At the r2SCAN+rVV10 level, AgHg2InTe4 (001) in No. 121 (a half layer of Hg termination above 2 Te) shows a mean in-plane tensile surface stress of 0.4 N/m.

At the r2SCAN+rVV10 with HSE06 band edges level, an indium antisite on the bismuth site in BiInS3 in No. 62 (remark: further charges may be stable) shows a number of unpaired electrons (q = +2) of 0.00, a number of unpaired electrons (q = 0) of 0.00, a number of unpaired electrons (q = -1) of 1 and a number of unpaired electrons (q = -2) of 0.00.

According to r2SCAN meta-GGA, In3Pt2 (10-10) in No. 164 (PtIn termination above PtIn and, on the other side, In termination above PtIn) has a surface energy averaged over both terminations of 1.03 J m-2 and a tensile surface stress averaged over both faces and all in-plane directions of 1.5 N/m.

According to r2SCAN with HSE06 band edges, Mn on Hf's site in CaHfS3 in Pnma (remark: further charges may be stable) has a ZPL of the conduction-band-to-defect transition (initial charge state -1) of 1.32 eV, a Franck-Condon shift dFC for capture of an electron by a center of charge -1 of 0.49 eV, a mean phonon energy ħω for electron capture at q = -1 of 37 meV, a lower limit on the Huang–Rhys factor for electron capture by a center of charge -1 of 13.2, a classical electron capture barrier ΔEb (initial charge -1) of 0.35 eV and an emission peak energy for radiative electron capture in charge state -1 of 0.83 eV.

At the HSE06 hybrid DFT level, AgF6Ru (01-12) in No. 148 (F termination above 2 F, from the bulk band edges) shows an EA of 6.66 eV.

At the HSE06 hybrid DFT level, C3Ca3IrN3 (10-10) in No. 176 (N termination above Ca, from the bulk band edges) shows an IP of 3.48 eV.

According to HSE06 hybrid DFT, substitutional tantalum on the tungsten site adjacent to substitutional nitrogen on the sulfur site in tungstenite (tungsten disulphide) in No. 194 has a binding energy of the complex ((N_S-Ta_W)^{0} formed from N_S^{0} + Ta_W^{-1} + h⁺, positive if bound) of 0.25 eV, a binding energy of the complex ((N_S-Ta_W)^{-1} formed from N_S^{0} + Ta_W^{-1}, positive if bound) of 0.00 eV and a binding energy of the complex ((N_S-Ta_W)^{-2} formed from N_S^{-1} + Ta_W^{-1}, positive if bound) of -0.58 eV.

At the r2SCAN+rVV10 level, GeI2Sc2 in No. 166 shows a mean atomic volume of 28.2 Å3/atom.

According to r2SCAN+U, the (111) surface of FeSbO4 in Cmmm (ending in 2 O over FeSb) has a sphere-integrated magnetic moment of the topmost iron atoms of 3.85 μB.

At the r2SCAN meta-GGA level, In8IrO8 in Fm-3m shows a magnetic moment per atom of 0.06 μ_B/atom.

According to r2SCAN meta-GGA, the (2-1-16) face of octalithium plumbate (Li8PbO6) in No. 148 (O termination above Li3O2, from the bulk band edges) has an IP of 5.45 eV.

According to r2SCAN with HSE06 band edges, O vacancy in Mg6ZrO8 in Fm-3m (site 24e at 0.24 0 0, in the growth that favours it most) (remark: The perfect crystal gains by a distortion that a defect or a carrier set off in another calculation, so it is probably unstable at 0 K, and these numbers are for the undistorted form) has an E_form at the VBM (q = +2) of -5.35 eV, an E_form at the VBM (q = +1) of -2.46 eV, an E_form at the VBM (q = 0) of 1.63 eV, an E_form at the VBM (q = -1) of 7.41 eV and an E_form at the VBM (q = -2) of 13.70 eV.

According to r2SCAN+U, FeVO4·H2O (1-10) in No. 2 (H (out of H2O) termination above OH (out of H2O) and O) has a specific surface energy of 0.42 J m-2.

At the r2SCAN with HSE06 band edges level, substitutional fluorine on the oxygen site in Ca5Ga6O14 in No. 36 (8b position, fractional coordinates 0.16, 0.15, 0.91) shows a zero-phonon line (ZPL) for hole capture at q = 0 of 4.14 eV, a relaxation energy E_rel (hole capture, initial charge 0) of 2.08 eV, a mean phonon energy ħω for hole capture at q = 0 of 44 meV, a S (Huang–Rhys, lower bound) for h⁺ capture at q = 0 of 46.9, a classical barrier height Eb for nonradiative h⁺ capture at q = 0 of 0.51 eV and a peak emission energy Eem for hole capture at charge 0 (if radiative) of 2.06 eV.

At the r2SCAN with HSE06 band edges level, F on S's site in ZnAl2S4 in Fd-3m (in the growth that favours it most) (remark: further charges may be stable) shows an energy of defect formation with the Fermi level at the gap centre of 0.91 eV.

At the r2SCAN meta-GGA level, F7PaRb2 (001) in No. 15 (F termination above F and Rb, from the bulk band edges) shows an EA of 3.84 eV.

At the r2SCAN meta-GGA level, S5Y6 (001) in No. 12 (2 S termination above 3 Y) shows a work function Φ of 4.74 eV.

According to r2SCAN with HSE06 band edges, substitutional chromium on the titanium site in potassium metatitanate (K2TiO3) in No. 63 has a ZPL of the conduction-band-to-defect transition (initial charge state +1) of 2.63 eV, a Franck-Condon shift dFC for capture of an electron by a center of charge +1 of 1.18 eV, a mean phonon energy ħω for electron capture at q = +1 of 78 meV, a lower limit on the Huang–Rhys factor for electron capture by a center of charge +1 of 15.1, a classical electron capture barrier ΔEb (initial charge +1) of 0.44 eV and an emission peak energy for radiative electron capture in charge state +1 of 1.45 eV.

According to HSE06 hybrid DFT, interstitial Ti in Sr6TiO8 in Fm-3m has a charge-state transition level (+3/+4) referenced to the VBM of 2.20 eV, a charge-state transition level (+3/+4) under the CBM of 2.55 eV, a charge-state transition level (+2/+3) referenced to the VBM of 3.66 eV and a charge-state transition level (+2/+3) under the CBM of 1.08 eV.

At the HSE06 hybrid DFT level, Ga on Si's site next to Ga on Si's site in 4H-SiC in P63mc shows an acceptor ionization energy (-1/0) of 0.26 eV, a charge-state transition level (-1/0) under the CBM of 2.88 eV, a charge-state transition level (-2/-1) referenced to the VBM of 0.96 eV and a charge-state transition level (-2/-1) under the CBM of 2.18 eV.

According to r2SCAN+rVV10, a chemically disordered alloy of ZnSn0.375Si0.625As2 in No. 122 has an average Sn–As bond length of 2.59 Å and an average Si–As bond length of 2.37 Å.

According to r2SCAN+rVV10 with HSE06 band edges, a selenium antisite on the antimony site in SbSe3Y in No. 11 has a number of unpaired electrons (q = +1) of 0.00, a number of unpaired electrons (q = 0) of 1, a number of unpaired electrons (q = -1) of 0.00 and a number of unpaired electrons (q = -3) of 0.00.

At the HSE06 hybrid DFT level, substitutional aluminum on the magnesium site in lithium niobate-type magnesium metatitanate (remark: further charges may be stable) shows a charge-state transition level (0/+1) referenced to the VBM of 4.20 eV and a donor ionization energy (0/+1) of 0.91 eV.

According to r2SCAN+rVV10 with HSE06 band edges, a sulfur vacancy defect in gallium(II) sulfide (GaS) in No. 187 (Wyckoff position 2g (0, 0, 0.35), chemical potential limit giving the lowest defect formation energy) has an E_form at the VBM (q = +2) of 2.26 eV, an E_form at the VBM (q = +1) of 1.82 eV, an E_form at the VBM (q = 0) of 1.59 eV, an E_form at the VBM (q = -1) of 3.25 eV and an E_form at the VBM (q = -2) of 5.40 eV.

At the HSE06 hybrid DFT level, the (010) face of rubidium trisulfide (Rb2S3) in No. 36 (Rb termination above Rb and 2 S, from the bulk band edges) shows an IP of 3.50 eV.

At the r2SCAN meta-GGA level, Mn as a dilute alloying solute in In5Ti2 in No. 127 (remark: it replaces Ti) shows an enthalpy of solution at saturation of 0.11 eV, a solute-induced volume change of 0.3 Å³ per solute atom and a magnetic moment m of the solute of 4.0 μB.

According to r2SCAN meta-GGA, a neutral indium vacancy defect in In2Mg5 in No. 72 (under indium-rich conditions) has a defect formation energy without geometry optimisation of 1.51 eV.

At the r2SCAN with HSE06 band edges level, an oxygen vacancy defect in CaO6Y2Zr in No. 146 (9b (0.06 0.67 0.27), allowed μi giving the lowest defect E_form) (remark: further charges may be stable) shows an energy of defect formation with the Fermi level at the gap centre of -0.18 eV.

At the r2SCAN+U level, Ca2CrO7V (31-1) in No. 8 (a half layer of O termination above O, a half layer of O and Ca, from the bulk band edges) shows an IP of 5.83 eV.

At the r2SCAN meta-GGA level, Ba2Mg17 (11-20) in No. 166 (a half layer of Mg termination above Mg and, on the other side, a half layer of Mg termination above Ba2Mg5) shows a surface energy averaged over both terminations of 0.74 J m-2 and a tensile surface stress averaged over both faces and all in-plane directions of 0.3 N/m.

At the HSE06 hybrid DFT level, substitutional selenium on the arsenic site in As2Ca2Mg in No. 36 (at (0, 0.18, 0.75), Wyckoff 4a) shows a charge-state transition level (0/+1) referenced to the VBM of 1.87 eV and a donor ionization energy (0/+1) of 0.02 eV.

According to r2SCAN meta-GGA, Heusler GaNbNi2 (110) (GaNbNi2 termination above GaNbNi2) has a work function Φ of 4.38 eV.